Ge1 O8 Ti1 Zr2 [#65] by DD-RSH-CAM -> calculated widest gap near the Fermi level 4.504 eV, calculated gap between filled and empty levels 4.504 eV
BaCa2LaNi intermetallic [#123] by r2SCAN+rVV10 -> density of states within about 0.4 eV of the Fermi level 0.884 states/eV per atom
PtPd2Ag3 [P-3m1], neutral Ag vacancy, 36-atom cell, from the pure elements by HSE06 (remark: doubtful: it includes the strain energy of another functional's geometry) -> formation energy 1.34 eV
theta-Al2Cu [#140], Zr_Al, with 6.25% zirconium by r2SCAN -> lattice constant a 5.996 Å, lattice constant c 4.903 Å, mean distance from the doped site to its 15 nearest neighbours 3.045 Å, change in volume per atom 1.975 %
Al3 As1 In3 P5 [#1] by DD-r2SCANH -> calculated widest gap near the Fermi level 2.400 eV, calculated gap between filled and empty levels 2.400 eV
(010)-oriented wurtzite-stannite Ag2ZnGeS4 surface, film 13.9 angstroms in thickness by vdW-DF2 (remark: doubtful: it includes the strain energy of another functional's geometry) -> surface energy 0.32 J/m2
In9SnBi2 [P4/mmm], neutral In vacancy (site 4 of 4), 24-atom cell by GAM -> density of states within about 0.4 eV of the Fermi level 0.517 states/eV per atom
magnesium palladium antimonide Mg2Pd3Sb [#164], (11-20) surface plane, film 9.1 angstroms in thickness by mBEEF (remark: doubtful: it includes the strain energy of another functional's geometry) -> surface energy 0.86 J/m2
pyrite-type GeN2 [#205], Ti_Ge, 1 in every 8 substituted by r2SCAN -> calculated widest gap near the Fermi level 1.198 eV, calculated gap between filled and empty levels 1.198 eV
Ge1 K2 Mg1 S4 [#121] by HSE06 -> volume 24.3 Å³/atom
F2 O1 Pt1, sheet by HSE06 -> calculated widest gap near the Fermi level 2.472 eV, calculated gap between filled and empty levels 2.472 eV
sodium praseodymium oxide NaPrO2 [#141] by PBEsol -> volume 14.8 Å³/atom
yttrium zirconium antimonide Y5ZrSb6 [#12], (010) surface plane, film 19.3 angstroms in thickness by PBEsol -> surface energy 1.16 J/m2
(010)-oriented Bi1 Ca1 Cl1 O2 surface [#11], film 4.1 angstroms in thickness by r2SCAN -> surface energy 0.54 J/m2
Ti13Ni2 [P-1] by HISS -> density of states within about 0.4 eV of the Fermi level 0.643 states/eV per atom
AgNCO [R-3], As substituting for N, 1 in 12 by PBEsol -> substitution energy 2.12 eV
Ag4SnSb [P4/mmm] by PBEsol (remark: without LO-TO splitting) -> highest zone-center phonon frequency 148 cm-1
ordered ZnS0.375Se0.25Te0.375 [#6] by DD-r2SCANH -> calculated widest gap near the Fermi level 2.290 eV, calculated gap between filled and empty levels 2.290 eV
NaAlPH [Cmc21] by r2SCAN (remark: doubtful) -> mean electron effective mass 0.41 m_e
chromium manganese cobalt silicide CrMnCoSi [#216], neutral Mn_Si, supercell of 32 atoms by r2SCAN+rVV10 (remark: doubtful: the run may have ended in a false, metastable or unconverged electronic or spin state) -> density of states within about 0.4 eV of the Fermi level 0.415 states/eV per atom, spin polarisation near the Fermi level 48.38 %, net spin moment of the cell 66.99 μB, largest spin moment on one atom 3.645 μB
C1 Cu1 Nb2 S2 [#156], neutral Cu_Nb (3-fold site), supercell of 24 atoms by PBEsol -> density of states within about 0.4 eV of the Fermi level 0.314 states/eV per atom
HfSnS2 [R-3m], neutral Sn vacancy, 36-atom cell by HSE12s -> density of states within about 0.4 eV of the Fermi level 0.360 states/eV per atom
lanthanum palladium silicide La2Pd5Si2 [#123] by PBEsol -> density of states within about 0.4 eV of the Fermi level 0.475 states/eV per atom
WCo3 intermetallic, (100) film, thickness ≈ 8 Å, indexed as {0001} in the underlying hexagonal cell, Ir substituted for the outermost Co by HISS (remark: doubtful) -> work function 5.37 eV